Calculated properties

Formula  Space group  System  Theory  Density of states N(E) averaged over approximately E$_F$ ± 0.4 eV [states/eV per atom]
Ca3In12Sn  P4/mmm  -  HSE06  0.427
NbB3  C2/c  W substituting for Nb, 8.33% W  r²SCAN+rVV10+SOC  0.237